Computed values

crystal, space group, system, functional, result
MgScSi2, No. 123, on the lattice of MgScGe2, PBEsol, frequency of the lowest Γ-point optical mode (negative values denote imaginary frequencies) 126.9 1/cm
Cd2CuInS4, I-42m, -, r2SCAN, atomic volume 23.2 Å³/atom
Na2Ag2ThS4, C2/m, -, rev-vdW-DF2, conduction-band effective mass 0.30 m_e
Li2MgH4, I4/mmm, -, PBEsol, atomic volume 10.3 Å³/atom